Simulation summary

Task: estimate the SevenNet-0 (machine-learned potential) result for PdPtNi2 (space group No. 10).
Answer: B_0 200 GPa

When unstrained Pt2Si (I4/mmm) is measured, the density is 16.268 g/cm³ (X-ray). When unstrained Pt2Si (α, ZrH2 type, I4/mmm) is measured, a = 3.933, c = 5.91 Å (at 34 at.% Si).
Q: What does DFT-PBEsol give for alpha-Pt2Si (+1.2% biaxial strain in the (110) plane)?
A: The lattice parameter a is 3.939 Å, the lattice constant c is 6.022 Å, the D_calc is 14.87 g/cc, the average nearest-neighbor distance is 2.479 Å, the distance from platinum to the closest atom in its first coordination shell is 2.479 Å and the longest Pt bond length in the first coordination shell is 3.011 Å.

Task: estimate the DFT-PBEsol result for a 2D sheet of NbO2.
Answer: work function φ 7.1 eV

Task: estimate the DFT-PBEsol result for Sc2In2Al3N7 (space group No. 160).
Answer: harmonic mean of the directional hole effective masses 0.621 m0